DFT results

Co (P63/mmc), in uniaxial strain normal to (11-20), lateral lattice held by RPBE (remark: past the first instability in PBEsol) -> true stress at 12% elongation 19.1 GPa, true stress at 12.8% elongation 19.2 GPa, true stress at 13.5% elongation 19.6 GPa, true stress at 14.2% elongation 19.9 GPa, true stress at 15% elongation 20.2 GPa, true stress at 18% elongation 21.6 GPa
shorted FeCAP made of (001)-oriented Pca21 Hf0.5Zr0.5O2 and (100)-oriented, oxygen-terminated RuO2 electrodes, 8 cation planes thick, ordered alloy, rutile RuO2 strained to fit the film, abrupt single-domain model, polarization counted from cubic fluorite, with 1/2 O removed and 1/2 N added for each outermost cation at its top interface, polarized toward the top interface by PBEsol with a finer k-mesh on r2SCAN+rVV10 geometries (remark: the same calculation in HSE06 missed its lab check; an electrode reconstructed; the film became distorted at an interface) -> electron barrier height for polarization directed away from the interface 3.30 eV, electron barrier Φe at the interface with positive bound polarization charge 1.64 eV, hole SBH at the interface on the tail side of the polarization vector 0.74 eV, p-type Schottky barrier with polarisation pointing towards the interface 2.40 eV
monoclinic ZrO2 (P21/c), Ir on Zr's site, charge +1, spin 1, about C1 symmetry, nucleus: Zr with 7 O at 2.04 to 2.39 Å, 3.37 Å from the atom with the most spin by DFT-HSE06 (remark: not checked against measurements; the ground state is unsure) -> e²qQ/h (⁹¹Zr) -29.0 MHz, η 0.51
beta-Ga2O3 (C2/m), In on Ga's site next to interstitial O, charge -2, on the O site with 3 Ga at 1.84 to 1.94 Å and the Ga site with 6 O at 1.94 to 2.07 Å by DFT-r2SCAN (remark: such values missed their lab check) -> initial-state O 1s ΔBE referenced to the defect-free host (1 atom, distance to defect center 1.3 Å, algebraic minimum over 2 nonequivalent sites at that distance) -2.16 eV, initial-state ΔEB(O 1s) w.r.t. perfect crystal (one atom at r = 1.3 Å from defect center, higher-valued of 2 site types at this r) -1.63 eV, O 1s binding energy shift relative to defect-free bulk in the initial-state approximation (single atom 2.6 Å from the defect centre) -0.73 eV, initial-state O 1s ΔBE referenced to the defect-free host (1 atom, distance to defect center 2.7 Å, algebraic minimum over 2 nonequivalent sites at that distance) -1.22 eV, initial-state ΔEB(O 1s) w.r.t. perfect crystal (one atom at r = 2.7 Å from defect center, higher-valued of 2 site types at this r) -1.09 eV, O 1s binding energy shift relative to defect-free bulk in the initial-state approximation (single atom 2.8 Å from the defect centre) -0.84 eV
[La(C4H3O6)(H2O)6] (solvent: water), tricapped trigonal prismatic, singlet, ligand bound by 1 alcohol O, 1 alcohol OH and 1 carboxyl O, protonated at coordinated alcohol O; ligand, in any protonation state: L-tartrate by B3LYP-D4/C-PCM with no outer waters -> max. harmonic vib. freq. 3844 cm^-1
ScAl3 (Pm-3m), Sb-for-Al substitution (SbAl), rich limits set by the pure elements or spontaneous vacancies, ignoring other compounds by PBEsol on r2SCAN geometries (remark: not checked against measurements) -> dissolution energy of Sb from bulk Sb (Al-rich) 0.72 eV, dissolution energy of Sb from bulk Sb (Sc-rich) 0.08 eV
atomic I on Al-terminated Al3Ta(110) with 17.2 Al per nm² preadsorbed, 1.4 nm² cell by optB88-vdW//rev-vdW-DF2 (remark: the same calculation in rev-vdW-DF2 missed its lab check on clean surfaces) -> adsorption energy E_ads (negative = bound) -2.71 eV, change in adsorbate binding energy from the clean surface (positive = weakened, negative = strengthened) 0.19 eV
S-doped 4H-SiC (P6₃mc, 1.3×10²¹ cm⁻³, 2.78% of C sites substituted), periodic array of neutral dopants, site beside 4 Si (hexagonal), at the undoped r2SCAN lattice, site symmetry m, no spin-orbit coupling by DFT-r2SCAN (remark: not checked against measurements; another form is close in energy, and other methods may prefer it) -> calculated VBM-referenced mean energy of the in-gap impurity band (IB) 2.04 eV, calculated lower edge of the in-gap impurity band relative to the VBM 1.78 eV, calculated in-gap impurity band maximum above the valence band edge 2.28 eV, fractional occupation of the impurity band in the band gap 100 %, S contribution to the impurity band in the band gap 3 %, percentage of the dopant-induced band in the gap residing on the atoms next to sulfur 24 %
the reaction Ir(EtCp)(chd)* → Ir(EtCp)* + chd* on Ir(111) precovered with 5.6 NH per nm², 1.61 nm² cell, chd: 1,3-cyclohexadiene by rev-vdW-DF2 (remark: this method missed its lab check on clean surfaces' barriers; the surface itself rearranges; counts from the reactant's rearranged layer; the top may be too high, as its layer is in a higher form than the reactant's; the search may have missed a lower arrangement of the layer; the clean surface's value is doubtful; DFT didn't follow the whole path; it binds differently on the clean surface) -> transition-state destabilisation relative to the clean surface, both energies referenced to the gas (positive = less stable) 2.14 eV
Al2Au (Fm-3m), P bound to the Al vacancy, P next to 4 Au and 6 Al, including the vacancy's formation, P taken from PH3 with release of H2, removed Al referred to the pure element by PBEsol on rescaled r2SCAN geometries (remark: not checked against measurements) -> E_sol (no ZPE) 1.13 eV, ZPE-corrected solution energy (ZPE from r2SCAN) 0.94 eV
gas-phase insertion TaH3Cp2 + SiCl2 → TaH2(SiHCl2)Cp2 by PW6B95-D3(BJ)//ωB97X-D3(BJ) (remark: the same calculation in ωB97M-V missed its lab check on transition metals' reaction enthalpies) -> enthalpy of reaction at 298 K -228.1 kJ/mol
bare (101) surface of anatase TiO2, ordered monolayer of the carboxylic acid C7HF5O2 (R-COOH → RCOO* + H*, R = pentafluorophenyl, H* on a surface anion), 2.58 molecules per nm², 1 per cell by rev-vdW-DF2 (remark: this kind of calculation missed its lab check) -> film thickness from the topmost atom of the uncoated substrate to the topmost atom of the monolayer, ignoring hydrogen 5.1 Å
S substituting for Ni at the coincidence interface of Si-terminated NiSi2(111) with Ta-terminated WC-type TaN(0001), one solute atom per 0.88 nm², matched at 7:12 surface cells, rotated by 10.9°, TaN strained by -1% and -1% by DFT-r2SCAN (remark: not checked against measurements; an idealized interface, with no sites tried inside the TaN; the host has moments that may be an artifact; the conductor would break within itself first) -> free-surface segregation energy (substitutional, bulk NiSi2 reference, solute on the NiSi2 fracture face, negative = binding) -3.72 eV
superlattice of alternating (111) layers of perovskite CaTiO3 and CaHfO3, 2 and 2 cation planes in turn, stress-free by r2SCAN+rVV10 (remark: not checked against measurements) -> total energy minus the combined energy of 0.5 CaTiO3 and 0.5 CaHfO3, each in the perovskite structure 67.4 meV per formula unit
Ga-Zn-O in the amorphous phase (Ga:Zn at. ratio 2:1), O atom (bonded to 1 Ga and 2 Zn at 1.86 to 2.00 Å), defect-free, quenched sample 3 by LAK on r2SCAN geometries (remark: such values missed their lab check; a learned potential made the glass) -> ¹⁷O NMR quadrupolar coupling parameter C_Q 4.26 MHz
IrO2 (P42/mnm), Ag-for-O substitution (AgO) by DFT-r2SCAN -> Bader charge on Ag 0.39 e, atomic magnetic moment of silver 0 μ_B, relaxation volume ΔV_rel 11.5 Å^3, minimum Ag-O distance 2.25 Å, minimum Ag-Ir distance 2.34 Å